Formula; Space group; Case; Method; Freestanding-film absorptance A(589 nm) [%]; Freestanding-film absorptance A(193 nm) [%]
HgPH3; P21/m; sheet, 2 layers; rVV10; 0.000; 9.211